Simulation summary

| Crystal | System | Method | Remark | Result |
|---|---|---|---|---|
| reaction Ru(chd)(CO)2* → Ru(CO)2* + chd* on Ru(0001) | chd: 1,3-cyclohexadiene | optB88-vdW//rev-vdW-DF2 | the same calculation in rev-vdW-DF2 missed its lab check; DFT didn't follow the whole path; the saddle is mainly another motion than the bond's breaking | E_TS − E_IS, with the adsorbed reactant as initial state 1.21 eV |
| CHCCHCHCC* → CHCCH* + CHCC* over the Si-terminated (011) facet of PtSi (b < a < c) | - | optB88-vdW//rev-vdW-DF2 | the same calculation in rev-vdW-DF2 missed its lab check | E_TS − E_IS, with the adsorbed reactant as initial state 2.26 eV |
| NH2(a) → NH(a) + H(a) on the Mo(111) facet | - | optB88-vdW//rev-vdW-DF2 | the same calculation in rev-vdW-DF2 missed its lab check | E_TS − E_IS, with the adsorbed reactant as initial state 1.07 eV |
| the reaction SiBrI2* → SiI2* + Br* on Si-terminated C49-TiSi2(021) (axes a < c < b) | - | RPBE//rev-vdW-DF2 | the surface itself rearranges; an adsorbate has partly split; the barrier may be far too high, as the path may not begin at the reactant's lowest pose; an earlier saddle may be higher | E_TS − E_IS, with the adsorbed reactant as initial state 0.23 eV |
| decomposition of adsorbed Hf(NH)Cl4 to adsorbed HfCl4 and adsorbed NH on Hf/N-terminated HfN(100) | - | r2SCAN+rVV10//rev-vdW-DF2 | the same calculation in rev-vdW-DF2 missed its lab check; the program warned about an electronic state; the barrier may be too low, as DFT didn't follow the whole path | E_TS − E_IS, with the adsorbed reactant as initial state 2.12 eV |
| dissociation of adsorbed SiCl3F into adsorbed SiCl3 and adsorbed F on the Ru/Si-terminated (110) surface of CsCl-type RuSi | - | RPBE//rev-vdW-DF2 | the path may rise further; only an estimate, as no saddle converged; the reactant is unbound in this method, so this means little | E_TS − E_IS, with the adsorbed reactant as initial state 1.32 eV |
| surface decomposition of Ni(CO)* to Ni* + CO* on the mixed Ni/Si termination of NiSi(111) | - | rev-vdW-DF2 | this method missed its lab check | E_TS − E_IS, with the adsorbed reactant as initial state 1.33 eV |
| decomposition of adsorbed Al(CH2CHCH2)(CH3)2 to adsorbed Al(CH2CHCH2)(CH3) and adsorbed CH3 on Al/Ni-terminated NiAl(110) | - | rev-vdW-DF2 | this method missed its lab check | E_TS − E_IS, with the adsorbed reactant as initial state 0.42 eV; transition-state energy referenced to the vapour-phase reactant -0.93 eV |
| CHCC(a) → CHC(a) + C(a), Al3Sc(111), Al/Sc termination | - | RPBE//rev-vdW-DF2 | a much lower path may exist | E_TS − E_IS, with the adsorbed reactant as initial state 1.59 eV |
| cleavage of hydrogen from surface-bound CH2, with CH and H both staying adsorbed, on NbSi2(10-12) terminated by silicon | - | r2SCAN+rVV10//rev-vdW-DF2 | the same calculation in rev-vdW-DF2 missed its lab check | E_TS − E_IS, with the adsorbed reactant as initial state 0.64 eV |
| HF* → F* + H* on F-precovered Rh(111) (13.9 F atoms/nm²) | A = 1.01 nm² | RPBE//rev-vdW-DF2 | an adsorbed state may be short-lived; the reactant is unbound in this method, so this means little | E_TS − E_IS, with the adsorbed reactant as initial state 2.38 eV |
| reaction Ir(acac)3* → Ir(CH3C(O)CHC(CH2)O)(acac)2* + H* on Si-terminated IrSi(011) (axes b < a < c) | acac: acetylacetonate | r2SCAN+rVV10//rev-vdW-DF2 | the same calculation in rev-vdW-DF2 missed its lab check; the barrier may be too low, as DFT didn't follow the whole path | E_TS − E_IS, with the adsorbed reactant as initial state 1.07 eV; transition-state energy referenced to the vapour-phase reactant -1.47 eV |
| the reaction cyclo[CH2CH2CH2CH2CH2CH2]* → cyclo[CH2CH2CH2CH2CH2CH]* + H* on Al-terminated RuAl(100) | - | RPBE//rev-vdW-DF2 | the reactant is unbound in this method, so this means little | E_TS − E_IS, with the adsorbed reactant as initial state 1.66 eV |
| reaction Ti(CH3NCH2)(N(CH3)2)* → Ti(N(CH3)2)* + CH3NCH2* on Al-terminated Al3Ti(110) | - | rev-vdW-DF2 | this method missed its lab check; the program warned about an electronic state | E_TS − E_IS, with the adsorbed reactant as initial state 1.63 eV |
| SiH2Br2(a) → SiH2Br(a) + Br(a) on the Si-terminated (112) face of the tetragonal polymorph of WSi2 | - | rev-vdW-DF2 | this method missed its lab check | E_TS − E_IS, with the adsorbed reactant as initial state 0.17 eV; transition-state energy referenced to the vapour-phase reactant -0.30 eV |
| the reaction SiH3OC(CH3)(CHC(CH3)(O))* → SiH2OC(CH3)(CHC(CH3)(O))* + H* on Cu(111) | - | optB88-vdW//rev-vdW-DF2 | the same calculation in rev-vdW-DF2 missed its lab check; a lower, chelated state may have been missed; it probably has a faster way to split | E_TS − E_IS, with the adsorbed reactant as initial state 0.03 eV |
| dissociation of surface-bound cyclo[CH2CH2CH2CHCH] into cyclo[CH2CH2CHCHCH]* and H* on NiSi2(111) terminated by Si | - | RPBE//rev-vdW-DF2 | - | E_TS − E_IS, with the adsorbed reactant as initial state 1.06 eV; transition-state energy referenced to the vapour-phase reactant 0.78 eV |
| the reaction AlH(CH3)* → Al(CH3)* + H* on Al/Rh-terminated RhAl(110) | - | optB88-vdW//rev-vdW-DF2 | the same calculation in rev-vdW-DF2 missed its lab check; a bond is so stretched that an adsorbate may be little more than its pieces | E_TS − E_IS, with the adsorbed reactant as initial state 0.04 eV |
| the reaction CH2OH* → HCHO* + H* on Sc/Si-terminated ScSi(010) (axes c < a < b) | - | RPBE//rev-vdW-DF2 | - | E_TS − E_IS, with the adsorbed reactant as initial state 0.76 eV |
| dissociation of adsorbed Ti(CH3NCH2) into adsorbed Ti and adsorbed CH3NCH2 on the mixed N/Ti-terminated TiN(100) surface | - | rev-vdW-DF2 | this method missed its lab check | E_TS − E_IS, with the adsorbed reactant as initial state 2.00 eV |
| the reaction CH3NH2* → CH3NH* + H* on Al/Co-terminated CoAl(110) | - | RPBE//rev-vdW-DF2 | - | E_TS − E_IS, with the adsorbed reactant as initial state 1.07 eV; transition-state energy referenced to the vapour-phase reactant 0.58 eV |
| the reaction SiClF2* → SiF2* + Cl* on Si-terminated hexagonal MoSi2(10-11) | - | rev-vdW-DF2 | this method missed its lab check; the saddle has no imaginary mode on a rigid slab | E_TS − E_IS, with the adsorbed reactant as initial state 0.09 eV |
| the reaction EtCpH* → (EtCp)* + H* on Ir(111) | EtCpH: 1-ethylcyclopentadiene | RPBE//rev-vdW-DF2 | - | E_TS − E_IS, with the adsorbed reactant as initial state 0.71 eV; transition-state energy referenced to the vapour-phase reactant 0.05 eV |
| cleavage of fluorine from surface-bound SiClF3, with SiClF2 and F both staying adsorbed, on Mo3Si(110) terminated by silicon | - | RPBE//rev-vdW-DF2 | the reactant is unbound in this method, so this means little | E_TS − E_IS, with the adsorbed reactant as initial state 1.06 eV |